tetragonal potassium azide
functional: DFT (r2SCAN)
magnetization M: 0.00 μ_B/atom

barium sulfate (BaSO₄) (Pnma)
functional: DFT (r2SCAN)
magnetization M: 0.00 μ_B/atom

Ca1 Pt2 Si1 (P6₂22)
functional: DFT (r2SCAN)
magnetization M: 0.00 μ_B/atom

Sr3NiNb2O9 (P-3m1)
functional: DFT (r2SCAN)
magnetization M: 0.00 μ_B/atom

Ba2 C3 O9 Sr1 (P6₃mc)
functional: DFT (r2SCAN)
magnetization M: 0.00 μ_B/atom

Sr2Mg3H10 (C2/m)
functional: DFT (r2SCAN)
magnetization M: 0.00 μ_B/atom

As5 Te1 Y6 (C2/m)
functional: DFT (r2SCAN)
magnetization M: 0.00 μ_B/atom

Te8 V5 (C2/m)
functional: DFT (r2SCAN)
magnetization M: 0.71 μ_B/atom

Mo4 O11 Sr4 (P4/mmm)
functional: DFT (r2SCAN)
magnetization M: 0.00 μ_B/atom

lanthanum diarsenide (LaAs₂) (P2₁/c)
functional: hybrid DFT (HSE06)
magnetization M: 0.00 μ_B/atom

C14 NbCo₂
functional: DFT (r2SCAN)
magnetization M: 1.27 μ_B/atom

Ca4 H6 O1 (P4₂/nmc)
functional: hybrid DFT (HSE06)
magnetization M: 0.00 μ_B/atom